Computed values

Within r2SCAN+U, AuCrF3 (Pmmn) is found to have a calculated energy band gap of 0.00 eV.

Within DFT-HSE06, zinc titanium nitride (No. 156) is found to have a calculated energy band gap of 2.15 eV.

In the lab, B2O3 (α, hexagonal, P3121) shows a band gap of 9.0 eV. Within DFT-HSE06, boron trioxide (No. 1) is found to have a calculated energy band gap of 8.33 eV.

MnTlCs2Br3Cl3 (No. 139) was studied in DFT-HSE06, where its calculated energy band gap equals 0.65 eV.

Within r2SCAN+rVV10, FeMnTiK3As4 (No. 39) is found to have a calculated energy band gap of 0.00 eV.

Within DFT-r2SCAN, Zn3BN3 (No. 174) is found to have a calculated energy band gap of 0.14 eV.

VBeCsS3 (No. 160) was studied in DFT-r2SCAN, where its calculated energy band gap equals 0.00 eV.

TaNiBa2O6 (No. 225) was studied in DFT-r2SCAN, where its calculated energy band gap equals 0.67 eV.

SnYb2Pb3Te6 (No. 156) was studied in DFT-HSE06, where its calculated energy band gap equals 1.19 eV.

MoIn2O5 (No. 14) was studied in r2SCAN+U, where its calculated energy band gap equals 0.98 eV.

Hf2TeO6 (No. 15) was studied in r2SCAN+rVV10, where its calculated energy band gap equals 2.26 eV.

MnBeF6 (No. 5) was studied in DFT-r2SCAN, where its calculated energy band gap equals 2.82 eV.

Fe2P-type barium chloride was studied in DD-RSH-CAM with spin-orbit coupling, where its calculated energy band gap equals 7.42 eV.

Sc2CaSiSe6 (No. 2) was studied in r2SCAN+rVV10, where its calculated energy band gap equals 1.77 eV.

silver selenate (No. 70) was studied in DD-r2SCANH with spin-orbit coupling, where its calculated energy band gap equals 3.60 eV.

Experiment gives V2O5 (Pmmn) a band gap of 2.1 eV. vanadium(V) oxide (No. 5) was studied in r2SCAN+rVV10, where its calculated energy band gap equals 1.81 eV.

Cs5InTe4 (P-42m) was studied in DFT-HSE06, where its calculated energy band gap equals 1.87 eV.

Within DFT-r2SCAN, FeB2 (I41/amd) is found to have a calculated energy band gap of 0.00 eV.

AlLiSi2 (No. 44) was studied in HSE06 with spin-orbit coupling, where its calculated energy band gap equals 0.56 eV.

Within DFT-HSE06, RbCaSb (P4/nmm) is found to have a calculated energy band gap of 2.24 eV.

Within r2SCAN+rVV10, Ti3S4F (No. 194) is found to have a calculated energy band gap of 0.00 eV.

Within DFT-r2SCAN, RuLu2O5 (No. 84) is found to have a calculated energy band gap of 0.19 eV.

TcTaSrKO6 (No. 65) was studied in DFT-HSE06, where its calculated energy band gap equals 2.96 eV.

Within DFT-r2SCAN, MnRu (Pmma) (no spin) is found to have a calculated energy band gap of 0.00 eV.

Within DFT-HSE06, HfMnN2 (No. 141) is found to have a calculated energy band gap of 0.00 eV.

Within DFT-r2SCAN, WCu2O6 (No. 4) is found to have a calculated energy band gap of 0.22 eV.

MnHf4Sb2 (No. 140) was studied in DFT-r2SCAN, where its calculated energy band gap equals 0.00 eV.

Within GW (G0W0 from HSE06), AgSbTeS (No. 62) (start: HSE06) is found to have a calculated energy band gap of 1.79 eV.

TaMgSbO6 (No. 33) was studied in r2SCAN+rVV10, where its calculated energy band gap equals 3.57 eV.

NiCuSi2 (P-4m2) was studied in DFT-r2SCAN, where its calculated energy band gap equals 0.00 eV.

Within DFT-PBEsol, Ru3V2Sb (No. 164) is found to have a calculated energy band gap of 0.00 eV.

Mo2RhB2 (Immm) was studied in DFT-r2SCAN, where its calculated energy band gap equals 0.00 eV.